First-principles data

According to DFT-HSE06, double perovskite Cs2KInF6 has a density of 4.334 g/cm³, a mean distance to the nearest neighbour of 2.384 Å, a lattice constant a of 9.352 Å and a mean distance from the K site to its 6 nearest neighbours of 2.588 Å.